{"formula": "Si32P4O74 supercell representing PSG with Si/P = 8", "case": "reaction P-O + H2O → P-OH + H-O of one molecule with one P-O bond, lowest among the bonds of this kind examined", "xc": "PBE0-D3(BJ) on r2SCAN+rVV10 geometries", "remark": "barely checked against measurements; the glass is a bond-switching model; probably about 0.2 eV too low, to judge by coupled cluster on molecules; a higher saddle may lie on the way; the H passes by way of another atom", "transition-state energy relative to the gas-phase molecule and pristine glass [eV]": 0.84}
{"formula": "amorphous Si-O-C network in which 9% of the atoms are C and none are H (model stoichiometry Si42C10O64)", "case": "reaction Si-O + H2 → Si-H + H-O of one molecule with one Si-O bond, lowest among the bonds of this kind examined", "xc": "r2SCAN on r2SCAN+rVV10 geometries", "remark": "barely checked against measurements; the glass is a bond-switching model; probably about 0.2 eV too low, to judge by coupled cluster on molecules", "transition-state energy relative to the gas-phase molecule and pristine glass [eV]": 1.54}
{"formula": "amorphous SiO2 film surface with an areal OH density of 4.1/nm²", "case": "reaction O-H* + Mo(NMe2)4 → O-Mo(NMe2)3* + HNMe2 (Mo(NMe2)4 = tetrakis(dimethylamido)molybdenum) at a full inhibitor layer of acetic acid (bound by AcOH + OH* → C2H3O2* + H2O; 3.4 per nm²), 1.45 nm² of surface per supercell", "xc": "optB88-vdW//r2SCAN+rVV10", "remark": "not checked against measurements; from a constrained structure, not a true saddle; one patch of a glass that a learned potential made; the slab has a lower form", "TS energy relative to separated reactants [eV]": 0.03, "transition-state energy relative to the adsorbed state [eV]": 1.03}
{"formula": "a-SiC:H (42 at.% H, Si40C44H60)", "case": "reaction Si-C + H2O → Si-OH + H-C of one molecule with one Si-C bond, at a representative 1.86 Å Si–C bond, with the attacked Si coordinated by 1 H and 3 C, and the leaving C by 4 Si at 95°, 104° and 109° to that bond", "xc": "r2SCAN+rVV10", "remark": "barely checked against measurements; the glass is a bond-switching model; probably about 0.2 eV too low, to judge by coupled cluster on molecules", "transition-state energy relative to the gas-phase molecule and pristine glass [eV]": 2.34, "barrier height from the molecule's lowest-energy configuration adjacent to the bond [eV]": 2.63}
{"formula": "clean Cu(111) surface", "case": "reaction [C2H5S]* + Hf(NMe2)4 → NMe2* + [C2H5S]Hf(NMe2)3 (Hf(NMe2)4 = tetrakis(dimethylamido)hafnium) at a full inhibitor layer of ethanethiol (bound by EtSH → C2H5S* + ½ H2; 6.1 per nm²), 1.48 nm² of surface per supercell", "xc": "r2SCAN+rVV10", "remark": "not checked against measurements; a higher saddle may lie on the way; a surface atom is drawn up, over an unknown barrier; an inhibitor lifts off the surface, over an unknown barrier; from a constrained structure, not a true saddle; includes a rearrangement of the surface; the top may be a constrained point on the way into the layer", "TS energy relative to separated reactants [eV]": 2.50}
{"formula": "methyl-terminated OSG (SiCOH) with Me/Si ≈ 0.67 (Si27C18O45H54 cell)", "case": "reaction Si-CH3 + H2S → Si-SH + CH4 of one molecule with one Si-CH3 bond, for one representative 1.83 Å Si–C bond, attacked Si coordinated by 3 O and 1 C, leaving C by 3 H and 1 Si, at 109°, 110° and 113° to the breaking bond", "xc": "r2SCAN+rVV10", "remark": "barely checked against measurements; the glass is a bond-switching model; other bonds change too; probably about 0.2 eV too low, to judge by coupled cluster on molecules", "transition-state energy relative to the gas-phase molecule and pristine glass [eV]": 2.17, "barrier height from the molecule's lowest-energy configuration adjacent to the bond [eV]": 2.59}
{"formula": "clean Ru(0001) surface", "case": "reaction Hf(NMe2)4 → C8H23HfN4* + H* (by C-H scission; Hf(NMe2)4 = tetrakis(dimethylamido)hafnium) at a full inhibitor layer of butylamine (bound by BuNH2 → C4H10N* + ½ H2; 2.5 per nm²), 1.57 nm² of surface per supercell", "xc": "r2SCAN+rVV10", "remark": "not checked against measurements", "TS energy relative to separated reactants [eV]": 0.14, "transition-state energy relative to the adsorbed state [eV]": 1.14, "shift of the transition-state energy by the inhibitor, inhibited less uninhibited surface, each at its best site [eV]": 3.71, "ΔE_rxn (separated reactants → adsorbed products) [eV]": -0.68}
{"formula": "amorphous Al2O3 film surface with an areal OH density of 7.2/nm²", "case": "reaction O-[C3H9Si]* + Mo(NtBu)2(NMe2)2 → O-Mo(NtBu)2(NMe2)* + [C3H9Si]NMe2 (Mo(NtBu)2(NMe2)2 = bis(tert-butylimido)bis(dimethylamido)molybdenum) at a full inhibitor layer of (dimethylamino)trimethylsilane (bound by SiMe3(NMe2) + H* → SiC3H9* + C2H7N; 2.7 per nm²), less one molecule per cell,, 1.11 nm² of surface per supercell", "xc": "r2SCAN+rVV10", "remark": "not checked against measurements; one patch of a glass that a learned potential made; the slab has a lower form", "TS energy relative to separated reactants [eV]": 0.54, "ΔE_rxn (separated reactants → adsorbed products) [eV]": 0.09, "overall energy change of reaction from isolated reactants to isolated products [eV]": 0.00}